With PET-OMat-S+D3(BJ) (machine-learned potential), we obtain for monoclinic In8Se5S3 (space group Pm, monoclinic) a volume per atom of 28.3 Å3/atom.

Calculations on monoclinic SnGe2O6 (space group C2/c, monoclinic) (ε_biax = +0.5% in the (001) plane) with rigid-ion Morse (force field) yield a volume per atom of 13.8 Å3/atom.